formula & case & method & remark & E_seg relative to a substitutional site in bulk CoSi₂ (negative if bound) [eV] \\
\hline
As-for-Si substitution at the Σ5 (310)[001] STGB of fluorite CoSi₂ & solute on the most highly compressed Si site, 0.89 nm² of boundary per solute atom & r2SCAN meta-GGA & not checked against measurements & 0.10 \\
As on an interfacial Si site (coincidence interface, Si-terminated CoSi₂(111) / N-terminated WC-type TaN(0001)) & solute in place of Si, 2.0 Å away from the interface plane, areal density one solute per 0.86 nm², 7:12 cell matching, rotation angle 10.9°, TaN in-plane strains of -2.2% and -2.2% & r2SCAN meta-GGA & not checked against measurements; an idealized interface, with no sites tried inside the TaN; a lower structure may exist; the clean interface may be only metastable & -0.34 \\